First-principles data

We ran HSE06+D3 on Zr3PtS6Se2 (No. 156) and found that its computed band gap is 1.04 eV.
When orthorhombic BaSi2 (at 8 GPa) is calculated with AM05, the computed band gap is 0.46 eV. In the lab, BaSi2 (orthorhombic, BaSi2 type, Pnma) at ambient pressure shows a band gap of 1.3 eV (300 K, indirect; one of two listed values).
When Ir2VAl (No. 225) (on the lattice of Mn2VAl) is calculated with r2SCAN+SOC, the computed band gap is 0.00 eV.
We ran PBEsol0 on CdHgZn6Te8 (No. 8) and found that its computed band gap is 2.00 eV.
When AlGeP (No. 156) is calculated with HSE06, the computed band gap is 1.32 eV.
We ran r2SCAN+rVV10 on FeCo3Ge (Cmcm) (at 2 GPa) and found that its computed band gap is 0.00 eV.
When AgCN (No. 160) (-1% biaxial strain in the (11-20) plane) is calculated with LDA (remark: doubtful: it relaxed to a cell whose proportions differ from the given one's by over 8%), the computed band gap is 2.30 eV.
We ran LDA on Ge6SiC (No. 156) (-1.2% biaxial strain in the (0001) plane) and found that its computed band gap is 0.00 eV.
When Zr3Co3Zn2Hg (No. 38) (-1.5% biaxial strain in the (001) plane) is calculated with HSE06, the computed band gap is 0.00 eV.
When HfVSn2S8 (No. 156) (spins alternating (0001) planes) is calculated with r2SCAN+D3(BJ), the computed band gap is 0.00 eV.
We ran HSE06 on ZnWO4 (P2/c) and found that its computed band gap is 4.46 eV.
When a 2D slab of SnGeBi4Se8 is calculated with BLYP+D3(BJ) (remark: doubtful: the gap is so narrow that the bands may be crossed or inverted), the computed band gap is 0.03 eV.
We ran BEEF-vdW on CuAg3Hg2Si2S8 (No. 1) and found that its computed band gap is 0.61 eV.
We ran HSE06+D3(BJ) on C18H8N4O2 (No. 14) (at 1 GPa) and found that its computed band gap is 2.54 eV.
We ran HSE06 on La2Rh4GaAl3 (No. 115) and found that its computed band gap is 0.00 eV.
When Na4Li4HfSnO8 (No. 2) is calculated with M08-SO, the computed band gap is 6.46 eV.
We ran HSE06 on Ni3O8 (No. 148) and found that its computed band gap is 0.00 eV.
We ran HSE06+D3(BJ) on C3H7NO2Se (No. 19) and found that its computed band gap is 5.59 eV.
We ran PBEsol+D3(BJ) on Ca2TeCl2 (No. 164) and found that its computed band gap is 2.60 eV.
When LaNd2SnO (No. 123) (-2% biaxial strain in the (001) plane) is calculated with PBEsol+SOC, the computed band gap is 0.00 eV.
We ran r²SCAN on RbPbCl3 (No. 148) (-0.8% biaxial strain in the (11-20) plane) and found that its computed band gap is 4.08 eV.
We ran rVV10 on BaMn2Ge2 (I4/mmm) (spins ferromagnetic) and found that its computed band gap is 0.00 eV.
We ran BEEF-vdW on Pt2Pd3Cu (No. 123) (+1.6% uniaxial strain along [100]) and found that its computed band gap is 0.00 eV.
When LuCoAl2 (Cmcm) is calculated with HSE06, the computed band gap is 0.00 eV.
When Cd3ZnSe4 (C2/m) is calculated with HSE06, the computed band gap is 0.71 eV.
When Y2Pd3ZnSi4 (No. 115) is calculated with GGA-PBEsol, the computed band gap is 0.00 eV.
When Cu2RhAl3 (No. 123) is calculated with LDA, the computed band gap is 0.00 eV.
When BiF3 (P63/mmc) is calculated with HSE06, the computed band gap is 6.78 eV.
When Y3PdIn5 (P-62m) (-0.75% uniaxial strain along [1-100]) is calculated with HSE06, the computed band gap is 0.00 eV.
We ran HSE06 on CeZnGe (P63/mmc) and found that its computed band gap is 0.00 eV.
When BaTiRuO6 (No. 163) is calculated with r²SCAN, the computed band gap is 0.00 eV.
We ran HSE06 on ReCoGe (P-62m) and found that its computed band gap is 0.00 eV.